* an extra N atom in amorphous Ta75Si25, in one cell, at the highest saddle of the easiest endless path, with nearby atoms Ta 1.96, Ta 1.97, Ta 2.05, Ta 2.08 Å away: r2SCAN (remark: a learned potential made the glass; no mode is imaginary here, as the unstable one also moves the host) nitrogen vibrational wavenumber in the fixed host (lowest of three modes) 273 cm-1, second-highest of the three vibrational frequencies of N in the frozen host 465 cm-1, highest of the three N vibrational frequencies with host atoms fixed 749 cm-1
* subsurface interstitial N under the Si-terminated TaSi2(10-12) surface, the most weakly bound atom of an adsorbed layer of 9.8 N atoms/nm² (10 per cell), with the others left on the surface, most stable site 2.15 to 4.3 Å deep: rev-vdW-DF2 (remark: the layer reconstructs the surface, and other reconstructions may be lower) ν_min(N) (lowest of 3 modes, fixed host) 226 cm-1, N vibrational frequency (second highest of three modes, frozen lattice) 593 cm-1, highest of the three vibrational frequencies of N (host atoms fixed) 724 cm-1